First-principles data

triclinic C7H6N4Se in P-1
functional: HSE06+D3(BJ)
calculated Eg^dir: 2.544 eV

monoclinic BaAg2GeS3Se in P2_1
functional: HSE06
atomic volume: 24.9 Å3/atom

cubic lithium hafnium iridium germanide LiHfIrGe in F-43m
functional: HSE06
electron effective mass m*: 0.82 mₑ

monoclinic Mg-Y-Co compound Mg3Y4Co2 in P2/m, uniaxial [100] strain of -1.5%
functional: SevenNet-0 (machine-learned potential)
energy difference ΔE with respect to the unstrained lattice: 0.704 meV/atom
tension-positive uniaxial stress: -0.653 GPa

tetragonal cesium copper carbide CsCuC2 in P4_2/mmc
functional: r2SCAN
atomic volume: 28.0 Å3/atom

SnCdSeTe in P63mc
functional: LDA
remark: doubtful: the gap is so narrow that the bands may be inverted
hole conductivity effective mass (directional harmonic mean): 0.239 mₑ

CoAgAu5 in R3m, spins ferromagnetic
functional: PBEsol
total magnetic moment per atom: 0.25 Bohr magnetons per atom

PbZn7O8 in P3m1
functional: r2SCAN
electron effective mass m*: 0.63 mₑ